[r2SCAN] HfRuTi2N2 (#6): computed energy band gap = 0.00 eV
[GW (G0W0@r2SCAN)] ordered Ba0.5Sr0.5C2 (#2): computed energy band gap = 4.22 eV
[evGW0@r2SCAN] SeO2 (#41): computed energy band gap = 3.66 eV
[r2SCAN0+SOC] CsRbH2Cl4 (#97): computed energy band gap = 7.69 eV